{"compound": "gas-phase dissociative electron attachment e⁻ + BCl(OEt) → BCl + OEt⁻", "method": "r2SCAN-D4//ωB97X-D3(BJ)", "remark": "not checked against measurements", "thermochemical threshold energy at 0 K [eV]": 2.82}